Relaxed structures from a DFT study of SiH2Cl2 adsorbed on Si-terminated NbSi2(10-12) precovered with 9.1 Cl per nm²

They can include metastable forms and reference structures, such as a clean host or a free molecule. Learned potentials proposed many of the starting structures, and made any amorphous part.

A slab (Cl16H2Nb27Si61), relaxed in rev-vdW-DF2 with the first 45 atoms held:
106
Lattice="14.3393 0 0 -4.658 10.7008 0 0 0 27.5" pbc="T T F"
Si 10.837 1.617 6
Si 6.56 2.243 6.037
Si -0.275 5.184 6
Si 9.787 5.81 6.037
Si 2.952 8.751 6
Si -1.325 9.377 6.037
Si 13.782 0.504 6.487
Si 2.67 4.071 6.487
Si 5.897 7.638 6.487
Nb 8.364 0.541 6.881
Si 4.105 1.081 6.863
Nb 11.592 4.108 6.881
Si 7.332 4.648 6.863
Nb 0.479 7.674 6.881
Si 10.559 8.215 6.863
Nb 0.284 2.986 7.313
Nb 3.511 6.553 7.313
Nb 6.738 10.12 7.313
Nb 1.702 0.082 7.744
Nb 4.929 3.648 7.744
Nb 8.156 7.215 7.744
Si 9.119 3.031 7.763
Si -1.993 6.598 7.763
Si 1.234 10.165 7.763
Si 12.238 1.901 8.138
Si 1.126 5.468 8.138
Si 4.353 9.035 8.138
Si 6.803 2.023 8.588
Si 2.526 2.649 8.626
Si 10.03 5.59 8.588
Si 5.753 6.216 8.626
Si -1.082 9.157 8.588
Si 8.981 9.783 8.626
Si 9.748 0.911 9.076
Si -1.364 4.478 9.076
Si 1.863 8.045 9.076
Nb 4.331 0.947 9.47
Si 0.071 1.487 9.451
Nb 7.558 4.514 9.47
Si 3.298 5.054 9.451
Nb 10.785 8.081 9.47
Si 6.525 8.621 9.451
Nb 10.589 3.393 9.901
Nb -0.523 6.96 9.901
Nb 2.704 10.526 9.901
Nb 12.007 0.499 10.347
Si 5.105 3.426 10.322
Nb 0.901 4.04 10.293
Nb 4.13 7.616 10.301
Si 8.36 7.024 10.366
Si -2.777 10.584 10.382
Si 8.222 2.301 10.683
Si 11.417 5.858 10.698
Si 0.329 9.419 10.691
Si 4.94 10.181 11.114
Si 2.752 2.409 11.241
Si 5.961 5.961 11.173
Si 1.735 6.691 11.205
Si 12.81 3.039 11.318
Si 9.145 9.549 11.265
Si 5.74 1.342 11.701
Si 8.927 4.904 11.655
Si -2.19 8.451 11.706
Nb 3.563 4.973 11.963
Nb 6.686 8.497 11.974
Nb 0.354 1.453 12.059
Si 10.372 1.95 12.078
Si -0.802 5.456 12.097
Si 2.585 8.959 12.091
Nb 6.636 3.758 12.409
Nb 3.388 0.144 12.594
Nb 9.842 7.269 12.622
Nb 8.016 0.801 12.771
Nb 11.115 4.489 12.836
Si 1.246 4.665 12.825
Nb 0.086 8.043 12.839
Si 4.392 7.508 12.898
Si 11.633 0.158 13.041
Si 4.315 2.838 13.104
Si 7.377 6.329 13.111
Si -3.708 9.947 13.128
Si 1.14 10.301 13.39
Si 8.931 3.076 13.662
Si -2.041 6.696 13.703
Si 4.971 9.662 13.812
Si 13.125 1.409 14.228
Cl 0.975 3.021 14.196
Si 3.121 5.943 14.26
Cl 6.541 5.096 14.705
Cl 9.721 5.665 14.677
Cl 9.729 8.82 14.742
Cl -1.229 9.331 14.732
Cl 3.703 1.77 14.847
Cl 12.204 3.294 14.857
Cl 1.43 7.17 14.942
Cl 6.773 0.351 15.127
Cl 9.079 2.697 15.74
Cl -1.736 6.427 15.783
Cl 5.25 9.297 15.864
Cl 13.66 0.87 16.174
Cl 3.643 5.327 16.162
Cl 7.843 7.369 17.401
H 9.562 5.068 17.778
Cl 6.821 4.308 18.34
Si 8.37 5.661 18.425
H 8.588 6.025 19.844

A slab (Cl16H2Nb27Si61), relaxed in rev-vdW-DF2 with the first 45 atoms held:
106
Lattice="14.3393 0 0 -4.658 10.7008 0 0 0 27.5" pbc="T T F"
Si 10.837 1.617 6
Si 6.56 2.243 6.037
Si -0.275 5.184 6
Si 9.787 5.81 6.037
Si 2.952 8.751 6
Si -1.325 9.377 6.037
Si 13.782 0.504 6.487
Si 2.67 4.071 6.487
Si 5.897 7.638 6.487
Nb 8.364 0.541 6.881
Si 4.105 1.081 6.863
Nb 11.592 4.108 6.881
Si 7.332 4.648 6.863
Nb 0.479 7.674 6.881
Si 10.559 8.215 6.863
Nb 0.284 2.986 7.313
Nb 3.511 6.553 7.313
Nb 6.738 10.12 7.313
Nb 1.702 0.082 7.744
Nb 4.929 3.648 7.744
Nb 8.156 7.215 7.744
Si 9.119 3.031 7.763
Si -1.993 6.598 7.763
Si 1.234 10.165 7.763
Si 12.238 1.901 8.138
Si 1.126 5.468 8.138
Si 4.353 9.035 8.138
Si 6.803 2.023 8.588
Si 2.526 2.649 8.626
Si 10.03 5.59 8.588
Si 5.753 6.216 8.626
Si -1.082 9.157 8.588
Si 8.981 9.783 8.626
Si 9.748 0.911 9.076
Si -1.364 4.478 9.076
Si 1.863 8.045 9.076
Nb 4.331 0.947 9.47
Si 0.071 1.487 9.451
Nb 7.558 4.514 9.47
Si 3.298 5.054 9.451
Nb 10.785 8.081 9.47
Si 6.525 8.621 9.451
Nb 10.589 3.393 9.901
Nb -0.523 6.96 9.901
Nb 2.704 10.526 9.901
Nb 11.998 0.448 10.267
Si 5.115 3.462 10.329
Nb 0.9 4.04 10.318
Si 8.298 7.029 10.345
Nb 4.138 7.639 10.281
Si -2.795 10.576 10.368
Si 8.198 2.273 10.714
Si 11.431 5.861 10.726
Si 0.329 9.419 10.662
Si 2.773 2.398 11.224
Si 5.98 6.008 11.25
Si 4.957 10.228 11.226
Si 12.837 3.107 11.256
Si 1.724 6.618 11.251
Si 9.16 9.539 11.293
Si 8.96 4.902 11.634
Si 5.712 1.403 11.74
Si -2.176 8.453 11.652
Nb 0.32 1.412 11.999
Si 10.385 1.888 12.034
Nb 3.51 4.919 11.996
Nb 6.722 8.522 12.002
Si -0.695 5.476 12.1
Si 2.557 8.908 12.054
Nb 6.643 3.78 12.439
Nb 3.318 0.152 12.55
Nb 9.894 7.254 12.553
Si 12.37 0.857 12.819
Si 4.378 7.228 12.826
Nb 0.075 8.053 12.8
Si 1.056 4.133 12.948
Nb 11.151 4.448 12.917
Nb 8.041 0.845 12.95
Si 4.293 2.89 13.261
Si 7.406 6.34 13.317
Si -3.767 9.909 13.31
Si 1.072 10.322 13.304
Si 8.948 3.21 13.643
Si -2.002 6.657 13.705
Si 4.428 9.259 13.802
H 10.825 7.675 14.117
Cl 7.183 9.913 14.183
Si -0.006 2.456 14.32
Si 2.727 5.533 14.255
Cl 3.2 1.686 14.685
H 10.853 5.031 14.746
Cl -1.134 9.308 14.69
Cl 5.797 3.488 14.848
Cl 1.449 7.179 14.849
Cl 12.33 3.182 14.88
Si 9.572 5.966 14.883
Cl 6.472 0.343 15.139
Cl 9.419 1.461 15.072
Cl 6.498 6.649 15.238
Cl -4.197 10.009 15.382
Cl -1.479 6.347 15.738
Cl 8.568 4.312 15.884
Cl 4.41 9.022 15.887
Cl 3.172 4.969 16.184
Cl 0.613 2.519 16.304
Cl 9.8 7.017 16.647

A slab (Cl16H2Nb27Si61), relaxed in rev-vdW-DF2 with the first 45 atoms held:
106
Lattice="14.3393 0 0 -4.658 10.7008 0 0 0 27.5" pbc="T T F"
Si 10.837 1.617 6
Si 6.56 2.243 6.037
Si -0.275 5.184 6
Si 9.787 5.81 6.037
Si 2.952 8.751 6
Si -1.325 9.377 6.037
Si 13.782 0.504 6.487
Si 2.67 4.071 6.487
Si 5.897 7.638 6.487
Nb 8.364 0.541 6.881
Si 4.105 1.081 6.863
Nb 11.592 4.108 6.881
Si 7.332 4.648 6.863
Nb 0.479 7.674 6.881
Si 10.559 8.215 6.863
Nb 0.284 2.986 7.313
Nb 3.511 6.553 7.313
Nb 6.738 10.12 7.313
Nb 1.702 0.082 7.744
Nb 4.929 3.648 7.744
Nb 8.156 7.215 7.744
Si 9.119 3.031 7.763
Si -1.993 6.598 7.763
Si 1.234 10.165 7.763
Si 12.238 1.901 8.138
Si 1.126 5.468 8.138
Si 4.353 9.035 8.138
Si 6.803 2.023 8.588
Si 2.526 2.649 8.626
Si 10.03 5.59 8.588
Si 5.753 6.216 8.626
Si -1.082 9.157 8.588
Si 8.981 9.783 8.626
Si 9.748 0.911 9.076
Si -1.364 4.478 9.076
Si 1.863 8.045 9.076
Nb 4.331 0.947 9.47
Si 0.071 1.487 9.451
Nb 7.558 4.514 9.47
Si 3.298 5.054 9.451
Nb 10.785 8.081 9.47
Si 6.525 8.621 9.451
Nb 10.589 3.393 9.901
Nb -0.523 6.96 9.901
Nb 2.704 10.526 9.901
Nb 12.002 0.475 10.271
Nb 0.897 4.083 10.311
Si 8.329 6.995 10.318
Nb 4.126 7.593 10.284
Si 5.092 3.444 10.373
Si -2.751 10.596 10.382
Si 8.214 2.281 10.682
Si 11.429 5.882 10.68
Si 0.31 9.423 10.721
Si 12.887 3.096 11.19
Si 5.983 5.967 11.226
Si 1.709 6.657 11.222
Si 9.184 9.542 11.186
Si 4.95 10.223 11.232
Si 2.62 2.429 11.325
Si 5.694 1.31 11.697
Si 8.94 4.915 11.686
Si -2.181 8.453 11.674
Nb 3.55 5.018 11.985
Nb 6.765 8.52 11.964
Nb 0.231 1.354 12.064
Si 10.469 1.829 12.102
Si -0.767 5.431 12.062
Si 2.477 9.017 12.126
Nb 9.843 7.334 12.406
Nb 3.413 0.117 12.632
Nb 6.591 3.711 12.581
Si 12.269 0.288 12.823
Nb 7.963 0.916 12.828
Nb 11.182 4.384 12.759
Si 4.457 7.994 12.838
Nb 0.013 7.994 12.851
Si 4.195 2.804 13.088
Si 7.521 6.4 13.108
Si -3.73 9.876 13.134
Si 1.278 5.074 13.233
Si 8.987 3.176 13.379
Si -2.206 6.61 13.668
Si 1.203 10.213 13.705
Si 12.601 2.445 13.851
Si 0.664 3.007 14.079
Cl 3.995 6.379 14.175
Si 6.242 9.395 14.239
Cl 6.703 2.194 14.743
Cl 9.74 8.665 14.723
Cl -1.398 9.236 14.678
Cl 3.469 1.698 14.798
Cl 6.827 5.339 14.814
Cl 0.999 6.627 14.847
Cl 4.62 10.673 14.902
Cl 9.899 4.062 15.081
Cl 12.21 1.682 15.815
Cl -2.155 6.348 15.769
Cl 1.519 9.911 15.774
Cl 6.725 8.703 16.123
Cl 0.843 3.068 16.156
H 8.905 1.84 17.219
H 6.554 1.636 17.982
Si 7.889 2.232 18.223
Cl 7.698 4.285 18.17
Cl 8.551 1.645 20.075

A slab (Cl16H2Nb27Si61), relaxed in rev-vdW-DF2 with the first 45 atoms held:
106
Lattice="14.3393 0 0 -4.658 10.7008 0 0 0 27.5" pbc="T T F"
Si 10.837 1.617 6
Si 6.56 2.243 6.037
Si -0.275 5.184 6
Si 9.787 5.81 6.037
Si 2.952 8.751 6
Si -1.325 9.377 6.037
Si 13.782 0.504 6.487
Si 2.67 4.071 6.487
Si 5.897 7.638 6.487
Nb 8.364 0.541 6.881
Si 4.105 1.081 6.863
Nb 11.592 4.108 6.881
Si 7.332 4.648 6.863
Nb 0.479 7.674 6.881
Si 10.559 8.215 6.863
Nb 0.284 2.986 7.313
Nb 3.511 6.553 7.313
Nb 6.738 10.12 7.313
Nb 1.702 0.082 7.744
Nb 4.929 3.648 7.744
Nb 8.156 7.215 7.744
Si 9.119 3.031 7.763
Si -1.993 6.598 7.763
Si 1.234 10.165 7.763
Si 12.238 1.901 8.138
Si 1.126 5.468 8.138
Si 4.353 9.035 8.138
Si 6.803 2.023 8.588
Si 2.526 2.649 8.626
Si 10.03 5.59 8.588
Si 5.753 6.216 8.626
Si -1.082 9.157 8.588
Si 8.981 9.783 8.626
Si 9.748 0.911 9.076
Si -1.364 4.478 9.076
Si 1.863 8.045 9.076
Nb 4.331 0.947 9.47
Si 0.071 1.487 9.451
Nb 7.558 4.514 9.47
Si 3.298 5.054 9.451
Nb 10.785 8.081 9.47
Si 6.525 8.621 9.451
Nb 10.589 3.393 9.901
Nb -0.523 6.96 9.901
Nb 2.704 10.526 9.901
Nb 12.007 0.499 10.347
Si 5.105 3.426 10.322
Nb 0.901 4.04 10.293
Nb 4.13 7.616 10.301
Si 8.36 7.024 10.366
Si -2.777 10.584 10.382
Si 8.222 2.301 10.683
Si 11.417 5.858 10.698
Si 0.329 9.419 10.691
Si 4.94 10.181 11.114
Si 2.752 2.409 11.241
Si 5.961 5.961 11.173
Si 1.735 6.691 11.205
Si 12.811 3.039 11.318
Si 9.145 9.548 11.265
Si 5.74 1.342 11.701
Si 8.927 4.904 11.654
Si -2.19 8.451 11.707
Nb 3.563 4.973 11.963
Nb 6.686 8.497 11.974
Nb 0.355 1.453 12.059
Si 10.372 1.95 12.078
Si -0.802 5.456 12.097
Si 2.585 8.959 12.091
Nb 6.636 3.758 12.409
Nb 3.388 0.144 12.594
Nb 9.842 7.268 12.622
Nb 8.017 0.801 12.771
Nb 11.115 4.489 12.836
Si 1.246 4.665 12.825
Nb 0.086 8.043 12.839
Si 4.393 7.508 12.898
Si 11.632 0.158 13.041
Si 4.315 2.838 13.104
Si 7.377 6.329 13.111
Si -3.708 9.947 13.129
Si 1.14 10.301 13.39
Si 8.931 3.077 13.662
Si -2.041 6.696 13.703
Si 4.971 9.661 13.812
Si 13.125 1.409 14.228
Cl 0.975 3.021 14.196
Si 3.121 5.943 14.26
Cl 6.541 5.095 14.705
Cl 9.721 5.664 14.677
Cl 9.728 8.819 14.742
Cl -1.229 9.331 14.732
Cl 3.703 1.77 14.847
Cl 12.205 3.293 14.857
Cl 1.43 7.17 14.942
Cl 6.773 0.351 15.127
Cl 9.08 2.694 15.738
Cl -1.736 6.427 15.783
Cl 5.251 9.297 15.864
Cl 13.66 0.87 16.175
Cl 3.643 5.327 16.162
Cl 7.831 7.346 17.405
H 9.555 5.05 17.786
Cl 6.814 4.277 18.329
Si 8.356 5.636 18.427
H 8.564 5.996 19.849

A slab (Cl16H2Nb27Si61), relaxed in rev-vdW-DF2 with the first 45 atoms held:
106
Lattice="14.3393 0 0 -4.658 10.7008 0 0 0 27.5" pbc="T T F"
Si 10.837 1.617 6
Si 6.56 2.243 6.037
Si -0.275 5.184 6
Si 9.787 5.81 6.037
Si 2.952 8.751 6
Si -1.325 9.377 6.037
Si 13.782 0.504 6.487
Si 2.67 4.071 6.487
Si 5.897 7.638 6.487
Nb 8.364 0.541 6.881
Si 4.105 1.081 6.863
Nb 11.592 4.108 6.881
Si 7.332 4.648 6.863
Nb 0.479 7.674 6.881
Si 10.559 8.215 6.863
Nb 0.284 2.986 7.313
Nb 3.511 6.553 7.313
Nb 6.738 10.12 7.313
Nb 1.702 0.082 7.744
Nb 4.929 3.648 7.744
Nb 8.156 7.215 7.744
Si 9.119 3.031 7.763
Si -1.993 6.598 7.763
Si 1.234 10.165 7.763
Si 12.238 1.901 8.138
Si 1.126 5.468 8.138
Si 4.353 9.035 8.138
Si 6.803 2.023 8.588
Si 2.526 2.649 8.626
Si 10.03 5.59 8.588
Si 5.754 6.216 8.626
Si -1.082 9.157 8.588
Si 8.981 9.783 8.626
Si 9.748 0.911 9.076
Si -1.364 4.478 9.076
Si 1.863 8.045 9.076
Nb 4.331 0.947 9.47
Si 0.071 1.487 9.451
Nb 7.558 4.514 9.47
Si 3.298 5.054 9.451
Nb 10.785 8.081 9.47
Si 6.526 8.621 9.451
Nb 10.59 3.393 9.901
Nb -0.523 6.96 9.901
Nb 2.704 10.526 9.901
Nb 12.005 0.491 10.278
Nb 0.888 4.079 10.304
Si 8.328 7.003 10.322
Nb 4.13 7.595 10.289
Si -2.778 10.592 10.343
Si 5.093 3.45 10.367
Si 8.223 2.28 10.677
Si 11.413 5.848 10.723
Si 0.313 9.422 10.698
Si 12.868 3.131 11.232
Si 5.992 5.971 11.228
Si 1.72 6.652 11.212
Si 9.197 9.552 11.199
Si 4.952 10.216 11.224
Si 2.611 2.457 11.317
Si 5.713 1.325 11.683
Si 8.998 4.939 11.708
Si -2.151 8.494 11.665
Nb 0.226 1.36 12.046
Nb 3.552 5.003 11.991
Si -0.783 5.457 12.02
Nb 6.766 8.52 11.974
Si 10.488 1.823 12.08
Si 2.472 9.028 12.115
Nb 3.403 0.189 12.434
Nb 9.833 7.372 12.426
Nb 6.598 3.724 12.56
Si 12.265 0.23 12.812
Nb 7.953 0.892 12.812
Nb 0.035 7.962 12.838
Si 4.436 7.987 12.839
Nb 11.24 4.401 12.999
Si 4.185 2.764 13.085
Si 7.538 6.395 13.123
Si -3.668 9.91 13.131
Si 1.26 5.014 13.19
Si 8.973 3.147 13.317
Si -2.237 6.846 13.625
Si 1.119 10.197 13.669
Si 12.594 2.289 13.882
Si 0.727 2.936 14.039
Cl 4.02 6.347 14.165
Si 6.175 9.335 14.248
Cl 3.513 1.468 14.747
Cl 6.735 2.201 14.714
Cl 9.681 8.785 14.723
Cl 6.838 5.333 14.827
Cl 1.067 6.587 14.802
Cl 4.608 10.687 14.908
Cl -1.487 8.433 15.009
Cl 9.747 3.841 15.148
Cl -1.918 5.309 15.226
Cl 1.374 9.956 15.757
Cl 12.302 1.632 15.893
Cl 0.964 3.004 16.111
Cl 6.645 8.639 16.133
Cl 9.529 6.649 17.586
H 10.728 4.077 18.142
Cl 7.849 3.806 18.241
Si 9.57 4.868 18.62
H 9.623 5.173 20.068

A slab (Cl14Nb27Si60), relaxed in rev-vdW-DF2 with the first 45 atoms held:
101
Lattice="14.3393 0 0 -4.658 10.7008 0 0 0 27.5" pbc="T T F"
Si 10.837 1.617 6
Si 6.56 2.243 6.037
Si -0.275 5.184 6
Si 9.787 5.81 6.037
Si 2.952 8.751 6
Si -1.325 9.377 6.037
Si 13.782 0.504 6.487
Si 2.67 4.071 6.487
Si 5.897 7.638 6.487
Nb 8.364 0.541 6.881
Si 4.105 1.081 6.863
Nb 11.592 4.108 6.881
Si 7.332 4.648 6.863
Nb 0.479 7.674 6.881
Si 10.559 8.215 6.863
Nb 0.284 2.986 7.313
Nb 3.511 6.553 7.313
Nb 6.738 10.12 7.313
Nb 1.702 0.082 7.744
Nb 4.929 3.648 7.744
Nb 8.156 7.215 7.744
Si 9.119 3.031 7.763
Si -1.993 6.598 7.763
Si 1.234 10.165 7.763
Si 12.238 1.901 8.138
Si 1.126 5.468 8.138
Si 4.353 9.035 8.138
Si 6.803 2.023 8.588
Si 2.526 2.649 8.626
Si 10.03 5.59 8.588
Si 5.753 6.216 8.626
Si -1.082 9.157 8.588
Si 8.981 9.783 8.626
Si 9.748 0.911 9.076
Si -1.364 4.478 9.076
Si 1.863 8.045 9.076
Nb 4.331 0.947 9.47
Si 0.071 1.487 9.451
Nb 7.558 4.514 9.47
Si 3.298 5.054 9.451
Nb 10.785 8.081 9.47
Si 6.525 8.621 9.451
Nb 10.589 3.393 9.901
Nb -0.523 6.96 9.901
Nb 2.704 10.526 9.901
Nb 12.007 0.5 10.347
Si 5.106 3.426 10.322
Nb 0.901 4.039 10.293
Nb 4.13 7.617 10.3
Si 8.36 7.023 10.366
Si -2.777 10.583 10.382
Si 8.222 2.3 10.686
Si 11.417 5.857 10.698
Si 0.329 9.419 10.69
Si 4.939 10.181 11.116
Si 2.751 2.408 11.24
Si 5.959 5.961 11.172
Si 1.735 6.691 11.204
Si 12.81 3.04 11.319
Si 9.145 9.548 11.262
Si 5.743 1.341 11.703
Si 8.927 4.903 11.655
Si -2.19 8.45 11.706
Nb 3.563 4.973 11.961
Nb 6.688 8.497 11.971
Nb 0.354 1.453 12.058
Si 10.37 1.953 12.081
Si -0.803 5.457 12.097
Si 2.584 8.958 12.088
Nb 6.634 3.759 12.411
Nb 3.389 0.143 12.595
Nb 9.842 7.27 12.621
Nb 8.02 0.798 12.777
Nb 11.113 4.49 12.838
Si 1.245 4.664 12.823
Nb 0.085 8.044 12.837
Si 4.391 7.511 12.898
Si 11.638 0.16 13.036
Si 4.314 2.837 13.101
Si 7.377 6.33 13.107
Si -3.71 9.946 13.128
Si 1.141 10.299 13.391
Si 8.926 3.078 13.669
Si -2.041 6.696 13.703
Si 4.984 9.658 13.82
Si 13.125 1.412 14.228
Cl 0.975 3.02 14.195
Si 3.114 5.942 14.255
Cl 6.535 5.11 14.712
Cl 9.718 5.673 14.678
Cl 9.716 8.82 14.742
Cl -1.234 9.328 14.729
Cl 3.701 1.764 14.843
Cl 12.2 3.292 14.858
Cl 1.432 7.176 14.94
Cl 6.777 0.341 15.131
Cl 9.063 2.723 15.75
Cl -1.727 6.422 15.776
Cl 5.31 9.27 15.864
Cl 13.671 0.878 16.172
Cl 3.615 5.299 16.155
